DFT results

We ran LAK on r2SCAN geometries on a Zn atom (bonded to 4 O; 3.39 Å from the defect) at an O vacancy (charge +2; the missing O was bonded to 1 In, 1 Ga and 1 Zn; nearest metals Zn at 2.0 Å, In at 2.3 Å, Ga at 2.5 Å, Zn at 3.1 Å and In at 3.3 Å) in amorphous InGaZnO4 (cooled at 270 K/ps) (remark: such values missed their lab check; a learned potential made the glass; the sign means little, as η is near 1) and found that its ⁶⁷Zn NQCC (C_Q) is 34.2 MHz.